{"compound": "1T-hafnium(IV) selenide", "space_group": "P3̄m1", "system": "two-dimensional crystal, 4 layers", "method": "rVV10", "cleavage energy [J m-2]": 0.4}
{"compound": "InI", "system": "(001) film, about 12 Å thick, with K for the outermost In", "method": "HSEsol", "ionization potential [eV]": 4.8}
{"compound": "Ru2PAs", "space_group": "Pmn21", "method": "PET-MAD-S 1.6 (machine-learned potential)", "formation energy per atom [eV/atom]": -0.4}
{"compound": "gallium aluminum antimonide Ga₂AlSb₃", "space_group": "Pm", "system": "Sn atom occupying a Ga lattice site (site 2 of 4), 1 in 8", "method": "r2SCAN meta-GGA", "calculated width of the largest electronic gap close to EF [eV]": 0.364, "calculated E_LUMO − E_HOMO [eV]": 0.000}
{"compound": "barium silver sulfide BaAg₂S₂", "space_group": "P3̄m1", "system": "(112̄0) slab, 8.6 Å film", "method": "PBE0@PBE", "calculated direct gap Eg,dir [eV]": 2.865}
{"compound": "Sn₂S₃Se", "space_group": "P3m1", "system": "P atom occupying a Se lattice site (site 2 of 2), 25% P", "method": "r²SCAN+D3(BJ)", "lattice constant a [angstrom]": 3.680, "lattice parameter c [angstrom]": 24.17, "average distance from the dopant site to its 3 nearest neighbors [angstrom]": 2.696, "change in cell volume per atom [%]": -0.727}
{"compound": "SnGeSe₂", "space_group": "P2₁/m", "method": "rev-vdW-DF2", "formation energy per atom [eV/atom]": -0.4}
{"compound": "Sc2GaAlO6", "space_group": "R3", "method": "DFT (PBEsol)", "volume [Å^3/atom]": 10}
{"compound": "Ta-W-Mo compound Ta₂WMo₂", "space_group": "Fmmm", "method": "r2SCAN meta-GGA", "formation energy per atom [eV/atom]": -0.1}
{"compound": "W2MoSi3Ge3", "space_group": "C2", "method": "PET-MAD-S 1.6 (machine-learned potential)", "formation energy per atom [eV/atom]": -0.1}
{"compound": "rutile tin(IV) oxide (100)", "system": "11.9 Å film", "measured": "SnO2 (P42/mnm): electron affinity = 4.8 eV", "method": "DFT (PBEsol)", "conduction band minimum below the vacuum level [eV]": 6.6}
{"compound": "WMoS₂Te₂", "system": "vanadium atom occupying a Mo lattice site in a sheet, under +2.4% of biaxial strain in its plane, 25% V", "method": "DFT-LDA", "remark": "doubtful: the moment doesn't fit the electron count, so bands are partly filled on this k-mesh", "total spin moment per cell [μ_B]": 0.647, "highest spin moment of any atom [μ_B]": 0.220}
{"compound": "zirconium titanium nitride ZrTi₃N₄", "space_group": "C2/m", "system": "(010) slab, 6.1 Å film", "method": "DFT (PBE)", "surface energy per unit area [J m-2]": 2.6}
{"compound": "indium titanium fluoride InTiF₄", "space_group": "P4̄3m", "system": "(110) slab, 7.2 Å film", "method": "DFT (PBE)", "conduction band minimum below the vacuum level [eV]": 2.9}
{"compound": "rock-salt indium mononitride (001)", "system": "11.6 Å film", "method": "DFT (PBE)", "remark": "doubtful: it includes the strain energy of another functional's geometry", "surface energy per unit area [J m-2]": 0.7}
{"compound": "HfNbCN (112̄0)", "space_group": "P6̄m2", "system": "5.6 Å film", "method": "DFT (PBE)", "remark": "doubtful: it includes the strain energy of another functional's geometry", "surface energy per unit area [J m-2]": 1.6}